Task: estimate the PET-OMAD-S (machine-learned potential) result for P on the Te site in CdTe (1/16 substitution).
Answer: substitution energy 1.1 eV

Q: What does DFT (LDA) give for the (010) surface of Al$_2$B$_3$P$_5$ (Cm) (slab thickness = 3.4 Å)?
A: The calculated band gap is 1.5 eV.

Task: estimate the optB86b-vdW result for the (100) surface of CuZrSiAs (P4/nmm) (slab thickness = 7.3 Å) (remark: doubtful: it includes the strain energy of another functional's geometry).
Answer: surface energy 1.9 J/m²

Q: What does SevenNet-l3i5 (machine-learned potential) give for H on the O site in α-quartz SiO$_2$ (P3$_1$21) (1/18 substitution)?
A: The substitution energy is 5.9 eV.